First-principles data

r²SCAN on r²SCAN+rVV10 geometries gives one Xe atom in porous organosilicate glass (SiCOH) with a CH3:Si ratio of 2:3 (Si₂₇C₁₈O₄₅H₅₄ model) (at the bottleneck in one periodic cell, closest contact 3.35 Å between Xe of the gas and H of the glass, opening centred 2.98 Å from the nearest atom of the undisturbed structure) (remark: not checked against measurements; the glass is a bond-switching model) an overall permeation barrier along the optimal minimum-energy path (MEP) through the glass, referenced to the isolated gas species of -0.02 eV and an Ea for diffusion (highest transition state on the easiest route through the glass vs. the most stable site) of 0.05 eV. PBE0-D3(BJ)//ωB97X-D3(BJ) predicts that electron-impact dissociative attachment of RhOCl gas forming RhCl and O⁻ (remark: not checked against measurements) has a 0 K thermochemical limit for the reaction of 2.36 eV. ωB97M-V//ωB97X-D3(BJ) predicts that the gas-phase dissociation SiF(OH)⁺ → SiF + OH⁺ (remark: not checked against measurements) has a dissociation energy (T = 0 K) of 8.62 eV. rev-vdW-DF2 predicts that PH* dissociation to H* and P* on the Al/Rh-terminated RhAl(110) surface has a stretched P-H bond length in the TS geometry (bond breaking) of 1.99 Å, a magnitude of the TS imaginary frequency with the slab atoms held fixed of 438 1/cm, a q_Bader(ads) at the TS of -0.55 e and an E_ZPE(TS) − E_ZPE(IS) of -0.07 eV. RPBE predicts that interstitial F at the Σ9 (221)[1-10] symmetric tilt grain boundary in CsCl-type RuAl (one solute atom per 0.80 nm²) (remark: not checked against measurements) has a segregation energy for the energetically preferred site, interstitial solute in bulk RuAl as reference (negative = stable segregation) of -2.52 eV. ωB97X-D3(BJ) predicts that gaseous Ga(NEtMe)3⁻ (doublet, anion of: tris(ethylmethylamido)gallium) has a charge on the Ga atom from Hirshfeld population analysis (HPA) of 0.23 e, a least positive Hirshfeld charge on one ethylmethylamido ligand of -0.43 e, a most positive Hirshfeld charge on one ethylmethylamido ligand of -0.40 e, an unpaired spin population on gallium from Hirshfeld analysis of 0.63 and a Hirshfeld spin population on each ethylmethylamido ligand of 0.12. r²SCAN-D4//ωB97X-D3(BJ) gives the gas-phase dissociative electron attachment e⁻ + HfCp2(NH2) → HfCp2 + NH2⁻ (remark: not checked against measurements; a ground state's spin is unsure) a 0 K thermochemical limit for the reaction of 3.89 eV. r²SCAN on r²SCAN+rVV10 geometries gives an F atom (bonded to W, and to Al of the surface; F-W 2.07 Å, F-surface Al 1.86 Å; one of 2 alike) of intact adsorbed WF6 on clean NiAl(110) surface (adsorption density 1.08 nm⁻²) (remark: partly dissociated, with a bond stretched by over 18%; may be in another magnetic state; at best metastable, as a reacted form is lower) a Bader effective charge of fluorine in the ground state of -0.80 e, a Bader charge of F with the core hole (hole charge included) of -0.09 e and a ΔN_Bader of the adsorbate (core-hole state minus ground state, overestimates charge transfer) of 0.62. RPBE at r²SCAN's lattice gives interstitial B in α-quartz SiO₂ (P3₂21) (charge +1, C1 symmetry, local vibrational mode: the 2nd highest of 3) (remark: its lab check passed, but had no case like this; the structure may be metastable in r2SCAN) a vibrational frequency in the harmonic approximation of 1292 1/cm. B2GP-PLYP-D3(BJ)//ωB97X-D3(BJ) gives the gas-phase dissociative electron attachment e⁻ + Cu(OH)(Me-amd) → Cu(OH)⁻ + Me-amd (Me-amd: N,N'-dimethylacetamidinato) (remark: not checked against measurements) a 0 K thermochemical limit for the reaction of 1.29 eV. r²SCAN+rVV10 gives the reaction Zr-O + H2O → Zr-OH + H-O of one molecule with one Zr-O bond in ZrO₂ in non-crystalline form (at one 1.96 Å bond picked for a low product, with the attacked Zr bonded to 6 O, and the leaving O to 2 Zr at an angle of 146° to the bond, in the product) (remark: a learned potential made the glass; other bonds change too; the attacked bond doesn't fully break) an internuclear distance r between the attacked zirconium and the leaving oxygen of 2.40 Å, a distance of the molecule's oxygen atom from the attacked zirconium atom of 2.17 Å, a separation between the incoming molecule's O and the transferred H of 2.65 Å and a leaving O–transferred H separation of 0.99 Å. RPBE//r²SCAN+rVV10 gives the removal of one surface atom as AlF3(g) on F-substituted a-Al₂O₃ (initially bare, 9.9 O nm⁻² replaced, 2 F for each) (1.11 nm² slab cell) (remark: not checked against measurements; a rebuilt layer, which a real surface needn't reach; an upper bound; one patch of a glass that a learned potential made; the slab may be too thin) a lowest-energy removal cost among the sites examined, any ligands taken off the surface of 1.74 eV. HSE06 on r²SCAN geometries predicts that an In atom (bonded to 5 O at 2.04 to 2.29 Å) in low-density non-crystalline InGaZnO₄ (mass density 5.53 g/cm³) (quenched structure 2, no defects) (remark: such values missed their lab check, which had only other elements; a learned potential made the glass) has a ¹¹⁵In quadrupolar coupling constant C_Q of 393 MHz. B2GP-PLYP-D3(BJ)//ωB97X-D3(BJ) gives the gas-phase dissociative ionization e⁻ + HfCl3(NEt2) → HfCl2(NEt2) + Cl⁺ + 2 e⁻ (remark: not checked against measurements) a 0 K thermochemical limit for the reaction of 18.26 eV. HSEsol gives B on the Mg site next to the Mg vacancy in MgO (most favourable atomic arrangement for each defect charge) (remark: the supercell may bias an open shell's anisotropy; not checked against measurements) a biaxial strain coefficient of the defect formation energy ((001) plane, tensile positive), lowest value over all orientations, charge state 0 of -24 meV/%, a (dE_f/dε_∥)_max over orientations, (001) biaxial strain, tension positive, q = 0 of 12 meV/%, a lowest slope of formation energy vs. tensile strain among defect orientations, uniaxial stress along [110], charge 0 of -33 meV/% and a strain derivative of the defect formation energy for uniaxial stress along [110] (tensile strain positive), charge state 0, maximum over defect orientations of 41 meV/%. LDA gives wurtzite BeO alloyed with Zn at 16.7% of the cation sites (0 GPa, Be₄₀Zn₈O₄₈ quasirandom supercell, single configuration) (remark: not checked against measurements) a unit-cell edge length a of 2.755 Å and a c-axis lattice constant of 4.472 Å.